- aqueous Ga(OH)₂(H₂O)-OGa(OH)₂(H₂O) + H₂PO₄⁻ reaction (Ga–O cleavage, Ga₂O₃ cluster model), 3 additional explicit water molecules, 1 M etchant, pathway in which the metal first binds the incoming group: ωB97M-V/C-PCM//B3LYP-D4 (remark: this method missed its lab check; includes the metal's uptake of water; the metal may hold too few waters; forms with a further bridge, which can be much lower, were left out) relative Gibbs energy of the post-reaction complex (25 °C, separated reactants as zero) -49.9 kJ mol⁻¹
- wurtzite AlN, Hf-for-Al substitution (HfAl), charge 0, spin 1/2, about Cs symmetry, nucleus: N with 3 Al at 1.87 to 1.90 Å and 1 Hf at 2.10 Å, 2.1 Å from the atom with the most spin: hybrid DFT (HSE06) (remark: rough, as it's sensitive to the k-mesh) ¹⁴N Fermi contact hyperfine constant 4.53 MHz, ¹⁴N anisotropic hyperfine constant b (A∥ = a + 2b) 1.32 MHz
- B at the coincidence interface of Rh(111) with Ti(0001), one solute atom per 1.00 nm², matched at 16:13 surface cells, rotated by 13.9°, Ti strained by 1.6% and 1.6%: DFT (r2SCAN) (remark: not checked against measurements; an idealized interface, with no sites tried inside the Ti; a lower structure may exist; a lower, rearranged form on a fracture surface isn't counted; the conductor would break within itself first) free-surface segregation energy from an interstitial site in bulk Rh (negative if bound) (solute on the Ti fracture surface) 0.90 eV
- HfZrO4 (Pc), Ta on Hf's site next to a vacancy of O, polar orthorhombic phase, Hf and Zr in alternate (001) planes, charge -3, on the O site with 2 Zr at 2.04 to 2.16 Å and 1 Hf at 2.13 Å, atom: Zr with 6 O at 2.20 to 2.48 Å and 1 Ta at 2.79 Å, 1.8 Å from the defect: DFT (r2SCAN) QTAIM atomic charge of Zr in the ground state 2.04 e, Zr Bader charge variation ΔQ with respect to the perfect lattice -0.63 e
- Hf(cyclo[CCHCHCHCH])Cl adsorbed on Hf/N-terminated HfN(100): rev-vdW-DF2 hafnium–chlorine bond length in the adsorbate 2.47 Å
- alpha-quartz SiO2 (P3221), C on Si's site next to Zr on Si's site, charge -1, spin 1/2, about C1 symmetry, nucleus: O with 1 C at 1.37 Å and 1 Si at 1.62 Å, 1.37 Å from the atom with the most spin: r2SCAN on HSE06 geometries (remark: a lower, rearranged state exists) e²qQ/h for ¹⁷O -8.45 MHz, Voronoi atomic spin population ρ 0.076 electrons
- C-site vacancy in the interface region of SiO₂ on a 4H-SiC(1-100) substrate, 4-fold Si-coordinated site in 4H-SiC, 3.7 Å away from interface 1: hybrid DFT (HSE06) (remark: one site in one model; this method missed its lab check) vertical transition level for charge +1 to 0 above the VBM of 4H-SiC 2.46 eV, Franck-Condon relaxation energy in charge state 0 after the vertical transition from +1 0.85 eV, vertical transition level for charge 0 to +1 above the VBM of 4H-SiC 0.81 eV, Franck-Condon relaxation energy in charge state +1 after the vertical transition from 0 0.80 eV, ΔQ = (Σ mi ΔR_i²)^½ between charge states +1 and 0 3.5 amu^½ Å
- oxygen vacancy with an added chlorine atom near the interface of monoclinic HfO₂(001) deposited on amorphous SiO₂, 0.2 Å from interface 1, on the monoclinic HfO₂ side: hybrid DFT (HSE06) (remark: one site in one model; the defect moves or rebonds away from this site; its depth differs with its charge) spin-only total magnetic moment of the supercell, charge state +1 0.00 μ_B, nearest-neighbor distance of the Cl atom, to Si, charge state +1 2.058 Å, intrinsic atomic orbital (IAO) partial charge of Cl in charge state +1 -0.15 e